Relaxed structures from a DFT study of CH3CH(CH3)O adsorbed on Co(0001)

They can include metastable forms and reference structures, such as a clean host or a free molecule. Learned potentials proposed many of the starting structures, and made any amorphous part.

A slab (C3Co64H7O, net moment 104.4 μB), relaxed in rev-vdW-DF2 with the first 32 atoms held:
75
Lattice="9.913 0 0 -4.9565 8.5849 0 0 0 22.5" pbc="T T F"
Co 0 1.431 6
Co 2.478 1.431 6
Co 4.957 1.431 6
Co 7.435 1.431 6
Co -1.239 3.577 6
Co 1.239 3.577 6
Co 3.717 3.577 6
Co 6.196 3.577 6
Co -2.478 5.723 6
Co 0 5.723 6
Co 2.478 5.723 6
Co 4.957 5.723 6
Co -3.717 7.87 6
Co -1.239 7.87 6
Co 1.239 7.87 6
Co 3.717 7.87 6
Co 1.239 0.715 8.001
Co 3.717 0.715 8.001
Co 6.196 0.715 8.001
Co 8.674 0.715 8.001
Co 0 2.862 8.001
Co 2.478 2.862 8.001
Co 4.957 2.862 8.001
Co 7.435 2.862 8.001
Co -1.239 5.008 8.001
Co 1.239 5.008 8.001
Co 3.717 5.008 8.001
Co 6.196 5.008 8.001
Co -2.478 7.154 8.001
Co 0 7.154 8.001
Co 2.478 7.154 8.001
Co 4.957 7.154 8.001
Co 0.006 1.423 10.036
Co 2.483 1.424 10.031
Co 4.968 1.424 10.03
Co 7.445 1.425 10.034
Co -1.229 3.578 10.035
Co 1.245 3.568 10.031
Co 3.726 3.572 10.039
Co 6.207 3.57 10.03
Co 2.489 5.722 10.031
Co 4.964 5.722 10.031
Co -3.705 7.862 10.037
Co 1.243 7.86 10.036
Co 3.726 7.868 10.036
Co -2.465 5.721 10.064
Co 0.006 5.72 10.067
Co -1.231 7.858 10.065
Co 1.244 0.715 11.975
Co 6.201 0.714 11.973
Co 8.679 0.712 11.981
Co 3.722 0.751 11.966
Co 0.01 2.856 11.975
Co 2.484 2.858 11.978
Co 4.965 2.856 11.976
Co 7.439 2.857 11.972
Co 1.283 4.982 11.968
Co 3.723 5.004 11.978
Co 6.167 4.985 11.966
Co 2.487 7.148 11.975
Co 4.959 7.15 11.975
Co -1.23 4.97 12.051
Co -2.505 7.168 12.051
Co 0.036 7.165 12.052
O -1.238 6.436 13.392
H -2.401 4.604 14.937
C -1.238 6.432 14.852
H -0.372 8.418 14.943
H -3.369 6.105 15.02
H -2.157 8.382 15.03
H -0.297 5.929 15.139
C -2.429 5.628 15.34
C -1.236 7.867 15.346
H -2.423 5.571 16.439
H -1.182 7.889 16.445

A slab (C3Co64H7O, net moment 104.4 μB), relaxed in rev-vdW-DF2 with the first 32 atoms held:
75
Lattice="9.913 0 0 -4.9565 8.5849 0 0 0 22.5" pbc="T T F"
Co 0 1.431 6
Co 2.478 1.431 6
Co 4.957 1.431 6
Co 7.435 1.431 6
Co -1.239 3.577 6
Co 1.239 3.577 6
Co 3.717 3.577 6
Co 6.196 3.577 6
Co -2.478 5.723 6
Co 0 5.723 6
Co 2.478 5.723 6
Co 4.957 5.723 6
Co -3.717 7.87 6
Co -1.239 7.87 6
Co 1.239 7.87 6
Co 3.717 7.87 6
Co 1.239 0.715 8.001
Co 3.717 0.715 8.001
Co 6.196 0.715 8.001
Co 8.674 0.715 8.001
Co 0 2.862 8.001
Co 2.478 2.862 8.001
Co 4.957 2.862 8.001
Co 7.435 2.862 8.001
Co -1.239 5.008 8.001
Co 1.239 5.008 8.001
Co 3.717 5.008 8.001
Co 6.196 5.008 8.001
Co -2.478 7.154 8.001
Co 0 7.154 8.001
Co 2.478 7.154 8.001
Co 4.957 7.154 8.001
Co 0.015 1.42 10.048
Co 2.481 1.419 10.048
Co 4.968 1.428 10.034
Co 7.443 1.426 10.036
Co -1.231 3.571 10.032
Co 1.249 3.572 10.037
Co 3.728 3.572 10.032
Co 6.204 3.571 10.034
Co -2.469 5.726 10.046
Co 0.01 5.719 10.037
Co 2.488 5.718 10.037
Co 4.969 5.728 10.048
Co -1.236 7.862 10.047
Co 1.25 7.866 10.034
Co 3.735 7.863 10.049
Co -3.707 7.864 10.06
Co 3.762 0.732 11.969
Co 6.202 0.708 11.981
Co 8.644 0.734 11.97
Co 1.245 0.767 12.043
Co 0.008 2.865 11.975
Co 2.486 2.862 11.977
Co 4.958 2.861 11.979
Co 7.446 2.861 11.98
Co -1.225 5.001 11.975
Co 1.248 5.004 11.983
Co 3.721 5.002 11.976
Co 6.205 4.964 11.967
Co -2.419 7.122 12.045
Co 0.013 7.148 11.978
Co 2.481 7.147 11.976
Co 4.914 7.125 12.045
O -3.708 7.865 13.356
C -3.676 7.874 14.817
H 0.068 1.084 14.924
H -2.749 5.915 14.902
H 5.38 5.898 15.02
H 4.101 8.141 15.027
H -2.744 8.405 15.082
C 0.077 0.06 15.328
C -3.622 6.442 15.317
H 0.104 0.118 16.427
H -3.549 6.428 16.415

A slab (C3Co64H7O, net moment 104.3 μB), relaxed in rev-vdW-DF2 with the first 32 atoms held:
75
Lattice="9.913 0 0 -4.9565 8.5849 0 0 0 22.5" pbc="T T F"
Co 0 1.431 6
Co 2.478 1.431 6
Co 4.957 1.431 6
Co 7.435 1.431 6
Co -1.239 3.577 6
Co 1.239 3.577 6
Co 3.717 3.577 6
Co 6.196 3.577 6
Co -2.478 5.723 6
Co 0 5.723 6
Co 2.478 5.723 6
Co 4.957 5.723 6
Co -3.717 7.87 6
Co -1.239 7.87 6
Co 1.239 7.87 6
Co 3.717 7.87 6
Co 1.239 0.715 8.001
Co 3.717 0.715 8.001
Co 6.196 0.715 8.001
Co 8.674 0.715 8.001
Co 0 2.862 8.001
Co 2.478 2.862 8.001
Co 4.957 2.862 8.001
Co 7.435 2.862 8.001
Co -1.239 5.008 8.001
Co 1.239 5.008 8.001
Co 3.717 5.008 8.001
Co 6.196 5.008 8.001
Co -2.478 7.154 8.001
Co 0 7.154 8.001
Co 2.478 7.154 8.001
Co 4.957 7.154 8.001
Co 0.009 1.431 10.031
Co 7.447 1.43 10.031
Co -1.228 3.576 10.035
Co 1.253 3.57 10.037
Co 6.202 3.569 10.034
Co -2.467 5.718 10.034
Co 0.007 5.717 10.035
Co 2.484 5.717 10.031
Co 4.969 5.718 10.03
Co -3.705 7.863 10.03
Co -1.228 7.871 10.036
Co 1.247 7.861 10.031
Co 3.727 7.865 10.039
Co 2.493 1.429 10.067
Co 4.963 1.428 10.065
Co 3.727 3.567 10.064
Co 1.211 0.694 11.967
Co 6.24 0.691 11.967
Co 8.682 0.713 11.978
Co 0.006 2.857 11.977
Co 4.996 2.876 12.047
Co 7.447 2.858 11.973
Co -1.232 5.006 11.981
Co 1.246 5.008 11.975
Co 3.723 5.045 11.965
Co 6.203 5.008 11.972
Co 0.011 7.149 11.974
Co -2.473 7.153 11.975
Co 2.486 7.151 11.977
Co 4.967 7.15 11.977
Co 3.726 0.68 12.054
Co 2.455 2.875 12.054
O 3.732 2.151 13.393
H 5.005 0.405 14.946
C 3.74 2.164 14.853
H 2.767 4.1 14.934
H 5.887 1.959 15.012
H 4.553 4.163 14.998
H 2.829 1.614 15.152
C 4.977 1.432 15.341
C 3.665 3.602 15.332
H 4.979 1.384 16.441
H 3.624 3.634 16.431

A slab (C3Co64H7O, net moment 104.4 μB), relaxed in rev-vdW-DF2 with the first 32 atoms held:
75
Lattice="9.913 0 0 -4.9565 8.5849 0 0 0 22.5" pbc="T T F"
Co 0 1.431 6
Co 2.478 1.431 6
Co 4.957 1.431 6
Co 7.435 1.431 6
Co -1.239 3.577 6
Co 1.239 3.577 6
Co 3.717 3.577 6
Co 6.196 3.577 6
Co -2.478 5.723 6
Co 0 5.723 6
Co 2.478 5.723 6
Co 4.957 5.723 6
Co -3.717 7.87 6
Co -1.239 7.87 6
Co 1.239 7.87 6
Co 3.717 7.87 6
Co 1.239 0.715 8.001
Co 3.717 0.715 8.001
Co 6.196 0.715 8.001
Co 8.674 0.715 8.001
Co 0 2.862 8.001
Co 2.478 2.862 8.001
Co 4.957 2.862 8.001
Co 7.435 2.862 8.001
Co -1.239 5.008 8.001
Co 1.239 5.008 8.001
Co 3.717 5.008 8.001
Co 6.196 5.008 8.001
Co -2.478 7.154 8.001
Co 0 7.154 8.001
Co 2.478 7.154 8.001
Co 4.957 7.154 8.001
Co 0.01 1.427 10.033
Co 2.495 1.424 10.049
Co 7.437 1.422 10.047
Co -1.229 3.573 10.034
Co 1.247 3.573 10.035
Co 3.731 3.566 10.049
Co 6.197 3.565 10.047
Co -2.469 5.718 10.031
Co 0.008 5.716 10.034
Co 2.486 5.716 10.033
Co 4.965 5.718 10.037
Co -3.709 7.865 10.037
Co -1.228 7.874 10.047
Co 1.248 7.872 10.047
Co 3.727 7.864 10.037
Co 4.966 1.425 10.06
Co 1.24 0.709 11.977
Co 3.675 0.687 12.043
Co 6.254 0.682 12.048
Co 8.686 0.708 11.977
Co 0.006 2.854 11.98
Co 2.447 2.88 11.971
Co 4.959 2.912 12.043
Co 7.477 2.877 11.967
Co -1.239 5.008 11.978
Co 1.249 5.006 11.98
Co 3.724 5.01 11.977
Co 6.202 5.009 11.974
Co -2.476 7.148 11.975
Co 0.008 7.109 11.967
Co 2.491 7.147 11.976
Co 4.964 7.15 11.983
O 4.963 1.427 13.356
C 4.94 1.44 14.818
H 6.156 3.233 14.912
H -0.943 8.066 14.911
H 7.078 1.705 15.021
H 0.841 8.049 15.021
H 4.01 1.971 15.086
C 4.888 0.009 15.321
C 6.146 2.211 15.322
H 6.122 2.275 16.419
H -0.137 8.582 16.419

A slab (C3Co64H7O, net moment 104.4 μB), relaxed in rev-vdW-DF2 with the first 32 atoms held:
75
Lattice="9.913 0 0 -4.9565 8.5849 0 0 0 22.5" pbc="T T F"
Co 0 1.431 6
Co 2.478 1.431 6
Co 4.957 1.431 6
Co 7.435 1.431 6
Co -1.239 3.577 6
Co 1.239 3.577 6
Co 3.717 3.577 6
Co 6.196 3.577 6
Co -2.478 5.723 6
Co 0 5.723 6
Co 2.478 5.723 6
Co 4.957 5.723 6
Co -3.717 7.87 6
Co -1.239 7.87 6
Co 1.239 7.87 6
Co 3.717 7.87 6
Co 1.239 0.715 8.001
Co 3.717 0.715 8.001
Co 6.196 0.715 8.001
Co 8.674 0.715 8.001
Co 0 2.862 8.001
Co 2.478 2.862 8.001
Co 4.957 2.862 8.001
Co 7.435 2.862 8.001
Co -1.239 5.008 8.001
Co 1.239 5.008 8.001
Co 3.717 5.008 8.001
Co 6.196 5.008 8.001
Co -2.478 7.154 8.001
Co 0 7.154 8.001
Co 2.478 7.154 8.001
Co 4.957 7.154 8.001
Co 0.015 1.42 10.048
Co 2.481 1.419 10.048
Co 4.967 1.427 10.033
Co 7.443 1.426 10.036
Co -1.231 3.57 10.032
Co 1.249 3.572 10.037
Co 3.727 3.572 10.031
Co 6.204 3.57 10.034
Co -2.469 5.726 10.046
Co 0.01 5.718 10.037
Co 2.488 5.718 10.037
Co 4.968 5.728 10.048
Co -1.236 7.862 10.047
Co 1.249 7.866 10.034
Co 3.735 7.862 10.049
Co -3.707 7.864 10.06
Co 3.761 0.731 11.969
Co 6.201 0.708 11.981
Co 8.644 0.734 11.97
Co 1.244 0.766 12.042
Co 0.007 2.865 11.975
Co 2.486 2.862 11.977
Co 4.957 2.861 11.979
Co 7.445 2.861 11.979
Co -1.226 5.001 11.975
Co 1.247 5.003 11.983
Co 3.721 5.002 11.976
Co 6.205 4.963 11.967
Co -2.42 7.123 12.045
Co 0.013 7.147 11.977
Co 2.48 7.147 11.976
Co 4.914 7.125 12.046
O -3.707 7.867 13.356
C -3.673 7.883 14.818
H 0.026 1.061 14.917
H -2.696 5.949 14.911
H 5.434 5.886 15.027
H 4.099 8.097 15.037
H -2.753 8.437 15.078
C 0.064 0.042 15.329
C -3.583 6.455 15.323
H 0.096 0.11 16.426
H -3.51 6.447 16.421
